Task: estimate the PBEsol result for Hf2ZrNbO8 in P-4m2 (-0.5% (110) biaxial strain).
Answer: energy relative to the unstrained cell 0.868 meV/atom and mean in-plane stress, positive in tension -2.178 GPa

Q: What does PET-OMAD-S (machine-learned potential) give for Cd3Zn2S3Se2 in R3m (-4.5% [1-100] uniaxial strain, lateral dimensions fixed)?
A: The energy relative to the unstrained cell is 14.36 meV/atom and the uniaxial stress, positive in tension is -4.349 GPa.

Q: What does GFN1-xTB (tight binding) give for 2H-tungsten diselenide (-2.25% (0001) biaxial strain)?
A: The energy relative to the unstrained cell is 12.60 meV/atom and the mean in-plane stress, positive in tension is -4.950 GPa.

Q: What does MACE-MPA-0 (machine-learned potential) give for HfZr2NbO8 in P-4m2 (+1% uniaxial deformation along [100])?
A: The energy relative to the unstrained cell is 0.608 meV/atom and the uniaxial stress, positive in tension is 1.694 GPa.

Q: What does PET-OMAD-S (machine-learned potential) give for GeSi2 in I-4m2 (-1% uniaxial deformation along [001])?
A: The energy relative to the unstrained cell is 0.593 meV/atom and the uniaxial stress, positive in tension is -0.893 GPa.

Task: estimate the SevenNet-0 (machine-learned potential) result for Co4GeSi3 in R3 (+0.75% biaxial strain in the (0001) plane).
Answer: energy relative to the unstrained cell 1.214 meV/atom and mean in-plane stress, positive in tension 2.294 GPa

Task: estimate the r2SCAN result for Sr2AlTaO6 (strontium aluminum tantalate) in P4/mmm (+1.5% (110) biaxial strain).
Answer: energy relative to the unstrained cell 5.746 meV/atom and mean in-plane stress, positive in tension 5.242 GPa

Q: What does PET-OMat-S (machine-learned potential) give for Ge4Si in C2/m (-0.8% biaxial strain in the (100) plane)?
A: The energy relative to the unstrained cell is 1.376 meV/atom and the mean in-plane stress, positive in tension is -1.190 GPa.

Task: estimate the PET-OMat-S (machine-learned potential) result for CdZn4S4Se in R3m (applied [1-100]–[0001] shear of +4.5%).
Answer: energy relative to the unstrained cell 3.304 meV/atom and shear stress 1.033 GPa

Q: What does CHGNet 0.3.0 (machine-learned potential) give for GaAl4P3As2 in Imm2 (+2% (001) biaxial strain)?
A: The energy relative to the unstrained cell is 2.375 meV/atom and the mean in-plane stress, positive in tension is 0.829 GPa.

Task: estimate the PET-OMat-S (machine-learned potential) result for CuGaS2 (copper gallium sulfide) in P3m1 (-1% (0001) biaxial strain).
Answer: energy relative to the unstrained cell 1.734 meV/atom and mean in-plane stress, positive in tension -1.442 GPa

Q: What does r2SCAN+D3(BJ) give for trigonal selenium in P3_221 (-0.75% uniaxial deformation along [11-20])?
A: The energy relative to the unstrained cell is 0.079 meV/atom and the uniaxial stress, positive in tension is -0.088 GPa.

Task: estimate the MACE-MPA-0+D3(BJ) (machine-learned potential) result for Y3In4AlN8 in C222 (+4.5% uniaxial deformation along [100]).
Answer: energy relative to the unstrained cell 15.75 meV/atom and uniaxial stress, positive in tension 8.243 GPa

Q: What does PBE give for PbCd2SSe2 in P-3m1 (+3.6% biaxial strain in the (0001) plane, other dimensions held)?
A: The energy relative to the unstrained cell is 23.90 meV/atom and the mean in-plane stress, positive in tension is 3.995 GPa.

Task: estimate the PBEsol result for monoclinic aluminum niobate (-1% uniaxial deformation along [001]).
Answer: energy relative to the unstrained cell 0.985 meV/atom and uniaxial stress, positive in tension -2.584 GPa

Task: estimate the PBEsol result for Bi3Se4Br in C2/m (+1.6% uniaxial deformation along [010]).
Answer: energy relative to the unstrained cell 1.334 meV/atom and uniaxial stress, positive in tension 0.965 GPa

Q: What does PBE give for NaSb3O9 in P6/mmm (+1% biaxial strain in the (0001) plane)?
A: The energy relative to the unstrained cell is 3.025 meV/atom and the mean in-plane stress, positive in tension is 3.248 GPa.

Q: What does MACE-MPA-0 (machine-learned potential) give for Zn4Ga2O7 in P63/mmc (+0.75% uniaxial strain along [11-20])?
A: The energy relative to the unstrained cell is 0.224 meV/atom and the uniaxial stress, positive in tension is 0.817 GPa.

Q: What does PET-OMAD-S (machine-learned potential) give for a free-standing 2D crystal of GeSnSe4 (biaxial strain ε∥ = +1.6%)?
A: The energy relative to the unstrained cell is 5.311 meV/atom and the mean in-plane stress, positive in tension is 1.287 N/m.

Task: estimate the GFN1-xTB (tight binding) result for InGa3AlP5 in R3m (+1.5% biaxial strain in the (0001) plane).
Answer: energy relative to the unstrained cell 4.503 meV/atom and mean in-plane stress, positive in tension 2.064 GPa

Task: estimate the PET-OMat-S (machine-learned potential) result for In2GaSb3 in Imm2 (+2.4% uniaxial deformation along [100]).
Answer: energy relative to the unstrained cell 3.050 meV/atom and uniaxial stress, positive in tension 1.205 GPa

Task: estimate the PET-OMAD-S (machine-learned potential) result for trigonal tellurium (-0.75% uniaxial deformation along [11-20]).
Answer: energy relative to the unstrained cell 0.255 meV/atom and uniaxial stress, positive in tension -0.320 GPa

Task: estimate the PET-MAD-S 1.6 (machine-learned potential) result for Ge3Si5 in P3m1 (-1.5% biaxial strain in the (0001) plane).
Answer: energy relative to the unstrained cell 6.094 meV/atom and mean in-plane stress, positive in tension -3.157 GPa

Task: estimate the MACE-MPA-0+D3(BJ) (machine-learned potential) result for Sc4AlN5 in R-3m (+3% (0001) biaxial strain).
Answer: energy relative to the unstrained cell 29.76 meV/atom and mean in-plane stress, positive in tension 14.10 GPa

Q: What does PET-MAD-S 1.6 (machine-learned potential) give for AlGa3O6 in Cm (+2% uniaxial strain along [001], other dimensions held)?
A: The energy relative to the unstrained cell is 4.467 meV/atom and the uniaxial stress, positive in tension is 6.970 GPa.

Q: What does HSE06 give for InSc2AlO6 in R3 (+1% (0001) biaxial strain) (remark: doubtful: it includes the strain energy of another functional's geometry)?
A: The energy relative to the unstrained cell is -3.458 meV/atom.

Q: What does MACE-MPA-0 (machine-learned potential) give for LaLuO3 in P3m1 (+1.5% biaxial strain in the (0001) plane)?
A: The energy relative to the unstrained cell is 4.241 meV/atom and the mean in-plane stress, positive in tension is 3.038 GPa.

Q: What does PBE+D3(BJ) give for ZrPtS4 in C2/m (+1.5% (100) biaxial strain)?
A: The energy relative to the unstrained cell is 3.613 meV/atom and the mean in-plane stress, positive in tension is 1.973 GPa.

Q: What does PET-OMat-S (machine-learned potential) give for Na2Re2AsP in P4mm (-1.5% (001) biaxial strain)?
A: The energy relative to the unstrained cell is 3.606 meV/atom and the mean in-plane stress, positive in tension is -2.076 GPa.

Q: What does PBEsol give for HfZrN2 in Pmmn (+1% (001) biaxial strain)?
A: The energy relative to the unstrained cell is 4.147 meV/atom and the mean in-plane stress, positive in tension is 5.699 GPa.

Q: What does r2SCAN give for TiSi2O6 in C222 (+1.5% (001) biaxial strain)?
A: The energy relative to the unstrained cell is 2.234 meV/atom and the mean in-plane stress, positive in tension is 1.692 GPa.

Q: What does r2SCAN+rVV10 give for Ga2TeSe in P6_3mc (+3% (0001) biaxial strain)?
A: The energy relative to the unstrained cell is 15.16 meV/atom and the mean in-plane stress, positive in tension is 2.788 GPa.